Crystal & Space group & Theory & Result \\
\hline
CsTiSnCl$_{6}$ & C2 & r2SCAN+U+rVV10 shifted to the HSE06 gap & long-wavelength refractive index 1.82; high-frequency dielectric constant 3.33; real part of the complex refractive index at 589 nm 1.88; birefringence Δn at long wavelengths 0.124; Δn at 589 nm 0.167; ν$_{d}$ 15 \\
InAlSnF$_{6}$ & Cm & r2SCAN+rVV10 shifted to the HSE06 gap & long-wavelength refractive index 1.78; high-frequency dielectric constant 3.16; real part of the complex refractive index at 589 nm 1.83; birefringence Δn at long wavelengths 0.050; Δn at 589 nm 0.060; ν$_{d}$ 21 \\
Rb$_{2}$SiBrCl$_{5}$ & I4mm & r2SCAN+rVV10 shifted to the HSE06 gap & long-wavelength refractive index 1.75; high-frequency dielectric constant 3.06; real part of the complex refractive index at 589 nm 1.77; birefringence Δn at long wavelengths 0.022; Δn at 589 nm 0.026; ν$_{d}$ 43 \\
Fr$_{2}$VSeS$_{2}$ & C2/m & r2SCAN+rVV10 shifted to the HSE06 gap & long-wavelength refractive index 2.12; high-frequency dielectric constant 4.49; real part of the complex refractive index at 589 nm 2.29; birefringence Δn at long wavelengths 0.291; Δn at 589 nm 0.453; direct absorption edge (α = 1 μm⁻¹) 2.19 eV \\
CsK$_{2}$PuCl$_{6}$ & R3 & r2SCAN+rVV10 shifted to the HSE06 gap & long-wavelength refractive index 1.55; high-frequency dielectric constant 2.39; real part of the complex refractive index at 589 nm 1.56; birefringence Δn at long wavelengths 0.005; Δn at 589 nm 0.006; ν$_{d}$ 57 \\
Pb$_{2}$In$_{3}$PaTe$_{6}$ & C2/m & r2SCAN+rVV10 shifted to the HSE06 gap & long-wavelength refractive index 3.83; high-frequency dielectric constant 14.7; real part of the complex refractive index at 589 nm 4.21; birefringence Δn at long wavelengths 0.113; Δn at 589 nm 0.113; direct absorption edge (α = 1 μm⁻¹) 1.42 eV \\
C$_{4}$H$_{10}$N$_{4}$Na$_{2}$O$_{7}$ & P$\bar{1}$ & r2SCAN+rVV10 shifted to the HSE06 gap & long-wavelength refractive index 1.65; high-frequency dielectric constant 2.72; real part of the complex refractive index at 589 nm 1.69; birefringence Δn at long wavelengths 0.235; Δn at 589 nm 0.287; ν$_{d}$ 23 \\
PbSCl & C2/m & r2SCAN+rVV10 shifted to the HSE06 gap & long-wavelength refractive index 2.44; high-frequency dielectric constant 5.94; real part of the complex refractive index at 589 nm 2.67; birefringence Δn at long wavelengths 0.221; Δn at 589 nm 0.222; direct absorption edge (α = 1 μm⁻¹) 2.23 eV \\
Zn2MnWO6 & P21/c & r2SCAN+U shifted to the HSE06 gap & long-wavelength refractive index 2.30; high-frequency dielectric constant 5.30; real part of the complex refractive index at 589 nm 2.44; birefringence Δn at long wavelengths 0.131; Δn at 589 nm 0.175; direct absorption edge (α = 1 μm⁻¹) 2.70 eV \\
KFe2(HSeO3)(SeO3)3 & P2 & r2SCAN+U shifted to the HSE06 gap & long-wavelength refractive index 1.91; high-frequency dielectric constant 3.64; real part of the complex refractive index at 589 nm 1.97; birefringence Δn at long wavelengths 0.129; Δn at 589 nm 0.146; ν$_{d}$ 19 \\
SrCdBiF & P4/nmm & r2SCAN+rVV10 shifted to the HSE06 gap & long-wavelength refractive index 3.25; high-frequency dielectric constant 10.6; real part of the complex refractive index at 589 nm 4.24; birefringence Δn at long wavelengths 0.288; Δn at 589 nm 0.933; direct absorption edge (α = 1 μm⁻¹) 1.08 eV \\
Cs$_{3}$MnI$_{5}$ & I4/mcm & r2SCAN+U+rVV10 shifted to the HSE06 gap & long-wavelength refractive index 1.83; high-frequency dielectric constant 3.35; real part of the complex refractive index at 589 nm 1.88; birefringence Δn at long wavelengths 0.004; Δn at 589 nm 0.005; ν$_{d}$ 25 \\
CmSbBr$_{6}$ & C2 & r2SCAN+rVV10 shifted to the HSE06 gap & long-wavelength refractive index 2.10; high-frequency dielectric constant 4.43; real part of the complex refractive index at 589 nm 2.20; birefringence Δn at long wavelengths 0.053; Δn at 589 nm 0.063; ν$_{d}$ 16 \\
MgAl$_{2}$Te$_{2}$Se$_{2}$ & C2 & r2SCAN+rVV10 shifted to the HSE06 gap & long-wavelength refractive index 2.42; high-frequency dielectric constant 5.86; real part of the complex refractive index at 589 nm 2.57; birefringence Δn at long wavelengths 0.012; Δn at 589 nm 0.011; ν$_{d}$ 12 \\
Cs$_{2}$KFeOF$_{5}$ & I4mm & r2SCAN+U shifted to the HSE06 gap & long-wavelength refractive index 1.61; high-frequency dielectric constant 2.60; real part of the complex refractive index at 589 nm 1.64; birefringence Δn at long wavelengths 0.174; Δn at 589 nm 0.200; ν$_{d}$ 33 \\
RbBa$_{2}$PuO$_{6}$ & P2$_{1}$/c & r2SCAN shifted to the HSE06 gap & long-wavelength refractive index 2.01; high-frequency dielectric constant 4.04; real part of the complex refractive index at 589 nm 2.09; birefringence Δn at long wavelengths 0.031; Δn at 589 nm 0.031; ν$_{d}$ 15 \\
Ba$_{2}$P$_{7}$Cl & P2$_{1}$/m & r2SCAN+rVV10 shifted to the HSE06 gap & long-wavelength refractive index 2.63; high-frequency dielectric constant 6.91; real part of the complex refractive index at 589 nm 2.88; birefringence Δn at long wavelengths 0.051; Δn at 589 nm 0.127; direct absorption edge (α = 1 μm⁻¹) 2.60 eV \\
Fr2UI6 & Fm-3m & r2SCAN+U shifted to the HSE06 gap & long-wavelength refractive index 1.92; high-frequency dielectric constant 3.70; real part of the complex refractive index at 589 nm 2.00; direct absorption edge (α = 1 μm⁻¹) 2.75 eV; computed absorption edge offset above E$_{g}$ 0.14 eV; direct absorption edge (α = 10 μm⁻¹) 4.24 eV \\
BaCl$_{2}$·H$_{2}$O & Pnma & r2SCAN shifted to the HSE06 gap & long-wavelength refractive index 1.69; high-frequency dielectric constant 2.84; real part of the complex refractive index at 589 nm 1.71; birefringence Δn at long wavelengths 0.003; Δn at 589 nm 0.002; ν$_{d}$ 48 \\
CaAg$_{2}$F$_{8}$ & P4/mcc & r2SCAN shifted to the HSE06 gap & long-wavelength refractive index 1.68; high-frequency dielectric constant 2.84; real part of the complex refractive index at 589 nm 1.73; birefringence Δn at long wavelengths 0.145; Δn at 589 nm 0.163; ν$_{d}$ 21 \\
Sr2AgTcO6 & P21/c & r2SCAN shifted to the HSE06 gap & long-wavelength refractive index 2.87; high-frequency dielectric constant 8.25; real part of the complex refractive index at 589 nm 2.75; birefringence Δn at long wavelengths 0.286; Δn at 589 nm 1.294; direct absorption edge (α = 1 μm⁻¹) 1.37 eV \\
Rb3AsSe16 & Fd-3 & r2SCAN+rVV10 shifted to the HSE06 gap & long-wavelength refractive index 2.88; high-frequency dielectric constant 8.28; real part of the complex refractive index at 589 nm 3.90; direct absorption edge (α = 1 μm⁻¹) 1.96 eV; computed absorption edge offset above E$_{g}$ 0.18 eV; direct absorption edge (α = 10 μm⁻¹) 2.14 eV \\
ilmenite-type NiTiO$_{3}$ & - & r2SCAN+U shifted to the HSE06 gap & long-wavelength refractive index 2.24; high-frequency dielectric constant 5.04; real part of the complex refractive index at 589 nm 2.32; birefringence Δn at long wavelengths 0.124; Δn at 589 nm 0.137; ν$_{d}$ 22 \\
SmVO$_{4}$ & I4$_{1}$/a & r2SCAN shifted to the HSE06 gap & long-wavelength refractive index 2.14; high-frequency dielectric constant 4.59; real part of the complex refractive index at 589 nm 2.21; birefringence Δn at long wavelengths 0.095; Δn at 589 nm 0.106; ν$_{d}$ 26 \\